Computed values

| Crystal | System | Functional | Remark | Result |
|---|---|---|---|---|
| clean C54-TiSi2(001) slab | surface Ti atom (bonded to 8 Si, and to O of the adsorbate; level with the adsorbate-free surface's top heavy atom; one of 2 alike) beside intact adsorbed hexafluoroacetylacetone (enol), surface coverage 0.64 nm⁻² | r2SCAN on r2SCAN+rVV10 geometries | the thin slab distorts; the surface is metastable, as it has a lower form | Q_Bader of Ti (ground state) 1.31 e; net Bader charge of the core-ionized titanium atom, core-hole charge included 0.92 e; range of initial-state Ti 2p3/2 core-level shifts among like atoms (max − min) 0.19 eV |
| TiN(111) with a complete O monolayer at the would-be N positions and 1/3 ML of H bound to O | surface Ti atom (bonded to 2 O and 3 N, and to N of the adsorbate; 1.1 Å below the adsorbate-free surface's top heavy atom; one of 2 alike) beside intact adsorbed NO, surface coverage 1.08 nm⁻² | r2SCAN on r2SCAN+rVV10 geometries | an idealized termination; a bond of the surface opens | Q_Bader of Ti (ground state) 1.99 e; net Bader charge of the core-ionized titanium atom, core-hole charge included 1.62 e |